Simulation summary

According to PBEsol, Ru5Co4Ni (No. 83) has a volume of 11.8 Å³/atom.
At the TM level, a Cd substitutional on Al (12-fold site) in CoAg2Al2 (No. 107) (1 out of 10) (remark: doubtful: it includes the strain energy of another functional's geometry) shows a substitution energy of 0.05 eV.
According to PBEsol, a neutral Sb vacancy (site 3 of 3) in GaAl3AsSb3 (P3m1) (32-atom cell, from the pure elements) has a formation energy of 3.01 eV.
According to PBEsol, a (100)-oriented surface of LuCuCoP2 (No. 119) (5.6 Å thick layer) has a density of states within about 0.2 eV of the Fermi level of 0.650 states/eV per atom.
According to MACE-MPA-0 (machine-learned potential), a neutral P-on-As antisite (site 2 of 3) in Ga6PAs5 (No. 115) (vs. pure elements, 24 atoms/cell) has a formation energy of -0.18 eV.
At the RS-DDH level, a neutral interstitial O atom in Fr3IrF6 (No. 225) (30-atom simulation cell) (remark: doubtful: differences from other cells or methods may come from unequal k-meshes, smearings or other settings) shows a largest spin moment on one atom of 0.956 μB.
According to GAM, In3GaAsPSb2 (No. 38) has a bulk modulus of 38 GPa.
According to PBEsol, CaMg6Gd (No. 187) has a volume of 25.5 Å³/atom.